Computed values

PBEsol on HSE06 geometries predicts that vanadium incorporated on the Si sublattice in 4H-silicon carbide (4H polytype, charge 0, spin 1/2, on the quasi-cubic site of Si, about Cs symmetry, nucleus: Si with 4 C at 1.87 to 1.90 Å, 3.13 Å from the atom with the most spin, mean of 4 alike) (remark: a mean over unlike nuclei or directions; not a gapped ground state in this method; the isotropic part lacks core polarization) has a Si-29 contact hyperfine constant of -26.8 MHz and a ²⁹Si anisotropic hyperfine parameter b (with A∥ = a + 2b) of -1.39 MHz.
PBEsol on HSE06 geometries predicts that W on Si's site in diamond cubic Si (Fd-3m) (charge -1, spin 1/2, about D2d symmetry, nucleus: Si with 4 Si at 2.35 to 2.36 Å, 3.88 Å from the atom with the most spin, mean of 8 alike) (remark: the isotropic part lacks core polarization) has a Si-29 contact hyperfine constant of -7.39 MHz and a ²⁹Si anisotropic hyperfine parameter b (with A∥ = a + 2b) of -0.85 MHz.